Simulation summary

| Crystal | Case | Theory | Remark | Segregation energy from a substitutional site in bulk Ru (negative if bound) (most stable site) [eV] |
|---|---|---|---|---|
| Al at the (10-12)[1-210] symmetric tilt grain boundary in hcp Ru | one solute atom per 0.69 nm² | DFT-r2SCAN | this method missed its lab check | -0.59 |